With HISS, we obtain for an O vacancy near the interface of amorphous ZrO2 on amorphous SiO2 (1.4 Å into the amorphous SiO2 from interface 2, at a site bonded to 2 Si + 1 Zr) (remark: one site in one model; the same calculation in HSE06 missed its lab check) a (+2/0) charge transition level above the VBM of amorphous ZrO2 of 4.28 eV.